| compound | symmetry | method | result |
|---|---|---|---|
| CaYZnAl | No. 216 | r2SCAN | optical dielectric constant (real part, 633 nm) 4.2; imaginary part of the dielectric function at 633 nm 19 |
| Nb5V3S20 | No. 8 | r2SCAN+rVV10 | stiffness coefficient c44 33.1 GPa; stiffness coefficient c55 21.6 GPa; stiffness coefficient c66 27.5 GPa; stiffness coefficient c15 9.1 GPa; stiffness coefficient c25 4.1 GPa; stiffness coefficient c35 12.2 GPa |
| Cs2SrCo3F12 | No. 12 | HSE06 | theoretical direct band gap 1.50 eV |
| Tl3BiPu2S6 | No. 12 | r2SCAN+rVV10 | effective mass of electrons 9.10 m₀ |
| AgGaMo2O8 | No. 164 | r2SCAN with spin–orbit coupling | SOC-induced valence-band spin splitting 0.00 meV; VB spin-splitting coefficient α 0.00 eV Å; SOC-induced conduction-band spin splitting 0.00 meV; conduction-band spin-splitting coefficient α 0.00 eV Å |
| HfBe5 | P6/mmm | r2SCAN | Fermi-level density of states g(EF) in the presence of SOC 0.25 per eV per atom; spin-orbit-corrected cohesive energy E_coh 4.42 eV atom⁻¹ |
| Zr3Pt4 | No. 148 | r2SCAN | formation energy per atom -1.16 eV atom⁻¹ |
| HoMo6S8 | No. 148 | r2SCAN | avg. Bader charge (Ho) 2.02 e; avg. Bader charge (Mo) 0.98 e; avg. Bader charge (S) -0.99 e |
| Sr2CoRhIn4 | Amm2 | r2SCAN | electronic DOS at the Fermi energy 0.50 per eV per atom |
| Zr2InN | No. 63 | r2SCAN | 4d orbital population per Zr atom (occupied states) 2.8; occupied Zr 4d band center relative to the Fermi level -2.73 eV; 5s orbital population per In atom (occupied states) 1.0; occupied In 5s band center relative to the Fermi level -6.55 eV; 5p orbital population per In atom (occupied states) 2.2; occupied In 5p band center relative to the Fermi level -3.19 eV |
| GdTiGe | No. 129 | r2SCAN | electronic DOS at the Fermi energy 0.34 per eV per atom |
| Ba(OH)Br·2H2O | No. 129 | r2SCAN+rVV10 | bulk-to-shear modulus ratio 2.17; speed of longitudinal sound waves 3.64 km s⁻¹; speed of sound (transverse waves) 1.94 km s⁻¹; average sound velocity 2.17 km s⁻¹; Debye characteristic temperature 282 K; theoretical minimum κL 0.80 W/mK |